Simulation summary

With LDA, we obtain for the point defect Nb<sub>Sn</sub> in AgInSnTe<sub>4</sub> (I-4, #82) (1/5 substitution) (remark: doubtful: the moment doesn't fit the electron count, so bands are partly filled on this k-mesh) a calculated maximum gap around the Fermi energy of 0.536 eV and a calculated highest occupied to lowest unoccupied eigenvalue gap of 0.000 eV. Calculations on the point defect Ta<sub>Nb</sub> in TiNbCN (I4<sub>1</sub>md, #109) (1/8 substitution) with r2SCAN+SOC yield a density of states within about 0.4 eV of the Fermi energy of 0.329 states/eV per atom. Calculations on Pb substituting for Ga in Sr6RhGa2 (P31m) (1 in 6) with r2SCAN+SOC yield an energy of substitution of -1.05 eV. With HSE03, we obtain for the point defect Zn<sub>Mn</sub> in phi-Mn<sub>3</sub>Al<sub>10</sub> (1/6 substitution) (remark: doubtful) a net magnetic moment of the simulation cell (spin only) of 15.65 μB. Calculations on the (11-20) surface of BaHfAs2 (R-3m) (6.0 Å film) with PBEsol yield a workfunction of 3.41 eV. With PBEsol, we obtain for the (110) CoNiCuAl surface (F-43m, #216) (7.9 Å thick layer) an average nearest-neighbor distance ⟨d<sub>NN</sub>⟩ of 2.416 Å, a slab thickness d between the centres of the outermost atoms of 6.249 Å and a shortest nearest-neighbor distance of 2.405 Å. Calculations on a (001) film of Y2Pt6Al (about 12 Å thick (on the ordered crystal's own axes)) with PBEsol yield a workfunction of 4.78 eV. Calculations on LaPd<sub>2</sub>F<sub>8</sub> (C2/m, #12) with r2SCAN+rVV10 (remark: doubtful: a missing or small moment may come from starting with too little spin, or none) yield a density of states within about 0.4 eV of the Fermi energy of 0.230 states/eV per atom.